First-principles data

Sr2H3I in P-3m1 by r2SCAN -> calculated smallest direct gap 3.23 eV, bandgap calculated with spin–orbit coupling (SOC) 2.65 eV
CuSb2Xe4F20 in I-4 by r²SCAN+rVV10 -> calculated smallest direct gap 1.45 eV, bandgap calculated with spin–orbit coupling (SOC) 1.45 eV